Simulation summary

Within r2SCAN meta-GGA, monoclinic Cu3TaTeSe2S in Cm, #8 is found to have an average on-site force constant of Cu of 73 N/m, an average on-site force constant of Ta of 365 N/m, an average on-site force constant of Te of 142 N/m, an average on-site force constant of Se of 148 N/m and an average on-site force constant of S of 163 N/m.
monoclinic K3CeY2Se6 in C2/m, #12 was studied in r2SCAN+rVV10, where its average on-site force constant of K equals 37 N/m, its average on-site force constant of Ce equals 125 N/m, its average on-site force constant of Y equals 115 N/m and its average on-site force constant of Se equals 84 N/m.
Within r2SCAN meta-GGA, orthorhombic Sr2Mn2O4Se in Pnma, #62 is found to have an average on-site force constant of Sr of 108 N/m, an average on-site force constant of Mn of 317 N/m, an average on-site force constant of O of 199 N/m and an average on-site force constant of Se of 60 N/m.
Within r2SCAN+rVV10, rhombohedral TlTmSe2 in R-3m, #166 is found to have an average on-site force constant of Tl of 26 N/m, an average on-site force constant of Tm of 119 N/m and an average on-site force constant of Se of 89 N/m.
orthorhombic Sr4Mn3O10 in Cmce, #64 was studied in r2SCAN+U, where its average on-site force constant of Sr equals 103 N/m, its average on-site force constant of Mn equals 483 N/m and its average on-site force constant of O equals 194 N/m.
monoclinic Cs4CuAgAs2 in C2/m, #12 was studied in r2SCAN+rVV10, where its average on-site force constant of Cs equals 29 N/m, its average on-site force constant of Cu equals 78 N/m, its average on-site force constant of Ag equals 71 N/m and its average on-site force constant of As equals 90 N/m.
Within r2SCAN+rVV10, MnIn2SeS3 in P1 is found to have an average on-site force constant of Mn of 110 N/m, an average on-site force constant of In of 157 N/m, an average on-site force constant of Se of 122 N/m and an average on-site force constant of S of 127 N/m.
RbRa2Ni2F9 in R3m was studied in r2SCAN+U, where its average on-site force constant of Rb equals 46 N/m, its average on-site force constant of Ra equals 101 N/m, its average on-site force constant of Ni equals 235 N/m and its average on-site force constant of F equals 85 N/m.